Calculated properties

[r2SCAN+U] AgBr₆KNp (P3̄1c): n(K 3p) per atom summed over filled states = 6.0, normalized first moment of the occupied K 3p projected density of states about the VBM = -12.64 eV, n(Ag 4d) per atom summed over filled states = 9.9, normalized first moment of the occupied Ag 4d projected density of states about the VBM = -1.80 eV, n(Np 6d) per atom summed over filled states = 2.2, n(Np 5f) per atom summed over filled states = 3.8
[r2SCAN+rVV10] S₂Te₃Y₆Zn (C2/m): n(Y 4d) per atom summed over filled states = 2.2, occupied Y 4d band centre relative to EF = -2.92 eV, n(Zn 3d) per atom summed over filled states = 9.9, occupied Zn 3d band centre relative to EF = -7.18 eV, n(Te 5s) per atom summed over filled states = 1.6, occupied Te 5s band centre relative to EF = -12.50 eV
[r2SCAN] RuScTa₂ (Immm): interband ε2 at 3 eV = 22, interband ε2 at 5 eV = 13
[r2SCAN] Ag₂InSrZn (Imm2): real relative permittivity (n² − k²) at 633 nm = -17, absorptive part ε2 of the complex permittivity for 633 nm light = 14
[r2SCAN] Ni8RhSe8 (Fm-3m): V/N = 17 A^3/atom
[r2SCAN] ordered Sr₀.₅Ca₀.₅ZnGe (P3̄m1): V/N = 23 A^3/atom
[r2SCAN] CmCoH4 (Cmcm): ⟨q_Bader⟩(Cm) = 1.74 e, average QTAIM charge of Co = 0.30 e, average QTAIM charge of H = -0.51 e
[r2SCAN] ordered Hf₀.₅Ti₀.₅Zn (P4/mmm): reflectance at 450 nm = 49 %, reflectance at 550 nm = 54 %, reflectance at 633 nm = 58 %, reflectance at 650 nm = 58 %
[r2SCAN] Ag₃Mg₂Sc (P4/mmm): (ρλ)_max (worst transport axis) = 11.1 ×10⁻¹⁶ Ω m²
[r2SCAN] CSbY₃ (Cmmm): mean imaginary part of the interband dielectric function from 800 to 2500 nm = 16
[r2SCAN] GeLiSm (P6̄2m): n(Sm 5d) per atom summed over filled states = 2.1, occupied Sm 5d band centre relative to EF = -1.83 eV, n(Ge 4s) per atom summed over filled states = 1.4, occupied Ge 4s band centre relative to EF = -7.81 eV, n(Ge 4p) per atom summed over filled states = 3.5, occupied Ge 4p band centre relative to EF = -1.53 eV
[r2SCAN] TaMn2Pt8 (C2/m): plasma frequency = 2.10 eV, vF,rms = 1.92 ×10⁵ m/s, product of electrical resistivity ρ and carrier mean free path λ = 23.7 ×10⁻¹⁶ Ω m², lowest plasma frequency ωp = 1.68 eV, largest principal plasma frequency = 2.32 eV, resistivity–mean free path product along the best axis = 19.0 ×10⁻¹⁶ Ω m²
[r2SCAN] CaPd4 (Imma): g(EF) = 0.75 per eV per atom
[r2SCAN+rVV10] Cu5Sn2Te7 (C2): Vzz(Sn) = 7.09 ×10²¹ V/m², Sn-site field-gradient asymmetry parameter = 0.02
[r2SCAN+rVV10 shifted to the HSE06 gap] Br₆KPbSb (P3̄1c): refractive index n (λ → ∞) = 2.09, electronic contribution to the dielectric constant = 4.38, real part of the complex refractive index at 589 nm = 2.21, static electronic birefringence = 0.028, birefringence at a wavelength of 589 nm = 0.036, νd = 12
[r2SCAN] NiPtTa₄ (P4/mcc): nearest-neighbour spacing d(Ni–Ni) = 2.51 angstrom, nearest-neighbour spacing d(Pt–Pt) = 2.51 angstrom, shortest Ta–Ni bond length = 2.62 angstrom